Simulation summary

HSE06 gives As on Si's site in Cd2GeSiP4 [I-4] a (+/0) level relative to the valence band maximum of 1.52 eV, a donor ionization energy (+/0) of 0.56 eV, an acceptor ionization energy (0/−) of 1.71 eV and a (0/−) level's depth below the conduction band minimum of 0.37 eV.
DD-RSH-CAM predicts that oxygen-site carbon in Ge₃O₄ [#135] (Wyckoff position 8h (0.1, 0.62, 0)) (remark: further charges may be stable) has an acceptor ionization energy (0/−) of 1.38 eV, a (0/−) level's depth below the conduction band minimum of 2.49 eV, a (−/2−) level relative to the valence band maximum of 1.86 eV and a (−/2−) level's depth below the conduction band minimum of 2.01 eV.
HSE06 predicts that selenium-site nitrogen in In₂Se₃ [#9] (on the 4a site, fractional coordinates 0.14, 0.27, 0.9) (remark: further charges may be stable) has an acceptor ionization energy (0/−) of 0.41 eV and a (0/−) level's depth below the conduction band minimum of 1.07 eV.
HSE06 predicts that interstitial H in YIrF6 [R-3] has a (+/−) level relative to the valence band maximum of 1.76 eV and a (+/−) level's depth below the conduction band minimum of 2.74 eV.
DD-RSH-CAM gives boron-site silicon in SrB₂S₄ [#14] (Wyckoff 4e, x = 0.47, y = 0.58, z = 0.57) a (+/−) level relative to the valence band maximum of 2.89 eV and a (+/−) level's depth below the conduction band minimum of 1.59 eV.
r2SCAN with HSE06 band edges gives selenium-site fluorine in Al₂CuAgSe₄ [#121] a (+/−) level relative to the valence band maximum of 1.07 eV and a (+/−) level's depth below the conduction band minimum of 0.67 eV.
HSE06 predicts that oxygen-site boron in cubic Sc₂O₃ [#206] has a (3+/2+) level relative to the valence band maximum of 3.90 eV, a (3+/2+) level's depth below the conduction band minimum of 1.81 eV, an acceptor ionization energy (0/−) of 4.28 eV, a (0/−) level's depth below the conduction band minimum of 1.44 eV, a (−/3−) level relative to the valence band maximum of 5.31 eV and a (−/3−) level's depth below the conduction band minimum of 0.41 eV.
r2SCAN with HSE06 band edges predicts that germanium-site antimony in GeS₂O₆ [#14] has a (+/−) level relative to the valence band maximum of 3.12 eV and a (+/−) level's depth below the conduction band minimum of 1.95 eV.
r2SCAN with HSE06 band edges predicts that hafnium-site cobalt in Ti₂HfCaO₇ [#2] (Wyckoff 2i, at 0.5 0.76 0.97 in direct coordinates) (remark: further charges may be stable) has a (3+/2+) level relative to the valence band maximum of 1.10 eV, a (3+/2+) level's depth below the conduction band minimum of 3.53 eV, a (2+/0) level relative to the valence band maximum of 1.42 eV, a (2+/0) level's depth below the conduction band minimum of 3.21 eV, an acceptor ionization energy (0/−) of 1.53 eV and a (0/−) level's depth below the conduction band minimum of 3.10 eV.
r2SCAN with HSE06 band edges gives germanium-site nitrogen in zinc-blende GeSi [#216] an acceptor ionization energy (0/−) of 0.62 eV and a (0/−) level's depth below the conduction band minimum of 0.48 eV.
DD-RSH-CAM predicts that V on Ga's site in GaAlF6 [R-3] has a (2+/+) level relative to the valence band maximum of 2.33 eV, a (2+/+) level's depth below the conduction band minimum of 11.32 eV, a (+/0) level relative to the valence band maximum of 5.24 eV, a donor ionization energy (+/0) of 8.41 eV, an acceptor ionization energy (0/−) of 10.16 eV and a (0/−) level's depth below the conduction band minimum of 3.49 eV.
HSE06 gives a native strontium interstitial in Sc₂Sr₃O₆ [#139] (remark: further charges may be stable) a (2+/+) level relative to the valence band maximum of 3.70 eV and a (2+/+) level's depth below the conduction band minimum of 0.35 eV.
r2SCAN+rVV10 with HSE06 band edges predicts that a missing sulfur atom in Cd₄MgS₅ [#82] (Wyckoff position 2c at (0, 0.5, 0.25)) has a (2+/0) level relative to the valence band maximum of 1.25 eV and a (2+/0) level's depth below the conduction band minimum of 1.33 eV.
DD-RSH-CAM gives tin-site manganese in SnMgAg₂S₄ [#82] an acceptor ionization energy (0/−) of 0.70 eV, a (0/−) level's depth below the conduction band minimum of 1.84 eV, a (−/2−) level relative to the valence band maximum of 1.33 eV and a (−/2−) level's depth below the conduction band minimum of 1.21 eV.
r2SCAN with HSE06 band edges gives C on O's site in La6MoO12 [R-3] (site 18f at 0.04 0.18 0.89) a (4+/3+) level relative to the valence band maximum of 1.07 eV, a (4+/3+) level's depth below the conduction band minimum of 2.65 eV, a (3+/2+) level relative to the valence band maximum of 1.47 eV, a (3+/2+) level's depth below the conduction band minimum of 2.25 eV, a (2+/+) level relative to the valence band maximum of 2.55 eV and a (2+/+) level's depth below the conduction band minimum of 1.17 eV.
DD-RSH-CAM predicts that a missing oxygen atom in NbLiAs₂O₇ [#1] (on the 1a site, fractional coordinates 0.96, 0.01, 0.64) (remark: From another starting structure this defect rearranged the whole cell, so a lower form exists, its energies are upper limits, and its levels may be wrong) has a (2+/0) level relative to the valence band maximum of 2.87 eV, a (2+/0) level's depth below the conduction band minimum of 2.80 eV, a (0/2−) level relative to the valence band maximum of 3.97 eV and a (0/2−) level's depth below the conduction band minimum of 1.70 eV.
HSE06 gives Si on B's site in Ba3Al(BO3)3 [R-3] a (+/−) level relative to the valence band maximum of 4.85 eV and a (+/−) level's depth below the conduction band minimum of 1.49 eV.
HSE06 predicts that a native yttrium interstitial in Y₂Ba₂O₅ [#12] has a (3+/2+) level relative to the valence band maximum of 4.02 eV and a (3+/2+) level's depth below the conduction band minimum of 0.33 eV.
r2SCAN with HSE06 band edges predicts that a missing nitrogen atom in Ca₄GeN₄ [#14] (Wyckoff 4e, x = 0.09, y = 0.75, z = 0.51) (remark: further charges may be stable) has a (3+/2+) level relative to the valence band maximum of 0.47 eV, a (3+/2+) level's depth below the conduction band minimum of 1.99 eV, a (2+/+) level relative to the valence band maximum of 0.83 eV, a (2+/+) level's depth below the conduction band minimum of 1.62 eV, a (+/0) level relative to the valence band maximum of 2.43 eV and a donor ionization energy (+/0) of 0.02 eV.
HSE06 gives aluminum-site silicon in Al₂CS [#122] a (+/0) level relative to the valence band maximum of 2.48 eV and a donor ionization energy (+/0) of 0.05 eV.
HSE06 predicts that sulfur-site fluorine in MoWS₄ [#164] (Wyckoff position 2d (1/3, 2/3, 0.31)) has a (+/0) level relative to the valence band maximum of 0.34 eV and a donor ionization energy (+/0) of 1.01 eV.
HSE06 predicts that a missing oxygen atom in Ca₅SrO₆ [#12] (Wyckoff 8j, x = 0.24, y = 0.33, z = 0.75) (remark: further charges may be stable) has a (2+/+) level relative to the valence band maximum of 2.26 eV, a (2+/+) level's depth below the conduction band minimum of 2.93 eV, a (+/0) level relative to the valence band maximum of 3.93 eV and a donor ionization energy (+/0) of 1.26 eV.
r2SCAN+rVV10 with HSE06 band edges predicts that silver-site strontium in In₂AgPSe₂ [#119] has a (+/0) level relative to the valence band maximum of 0.85 eV and a donor ionization energy (+/0) of 0.01 eV.
DD-RSH-CAM predicts that a native gallium interstitial in SnGa₄O₇ [#31] (remark: further charges may be stable) has a (3+/2+) level relative to the valence band maximum of 2.15 eV, a (3+/2+) level's depth below the conduction band minimum of 3.02 eV, a (2+/+) level relative to the valence band maximum of 3.47 eV and a (2+/+) level's depth below the conduction band minimum of 1.70 eV.